Calculated properties

gadolinium pyrogermanate (Gd$_{2}$Ge$_{2}$O$_{7}$) in P-1, no. 2 by r2SCAN → electron effective mass 0.54 m_e
Sr$_{3}$Sc$_{2}$O$_{5}$Cl$_{2}$ in I4/mmm, no. 139 by r2SCAN → electron effective mass 0.85 m_e
C$_{6}$H$_{11}$N$_{9}$O$_{10}$ in P2$_{1}$, no. 4 by r2SCAN+rVV10 → electron effective mass 24.00 m_e
SrZnCl$_{4}$ in I4$_{1}$/a, no. 88 by r2SCAN+rVV10 → electron effective mass 0.44 m_e
C6H5ClN6 in Pc by r2SCAN+rVV10 → electron effective mass 3.80 m_e
CaNiO$_{3}$ in P6$_{3}$mc, no. 186 by r2SCAN+U → electron effective mass 3.00 m_e
NaPuO(PO$_{4}$) in C2/c, no. 15 by r2SCAN → electron effective mass 5.00 m_e
LiPbSb in P4/nmm, no. 129 by r2SCAN+rVV10 → electron effective mass 0.17 m_e